α-Sb2Te3, sheet, 1L by r2SCAN+D4 → ionization potential (IP) 5.1 eV
HfGeO4 (I41/a), neutral Hf-on-Ge antisite, 24-atom cell by HSE06@PBE → calculated largest spacing between adjacent energy levels near the Fermi level 6.116 eV, calculated E_gap (HOMO-LUMO) 6.116 eV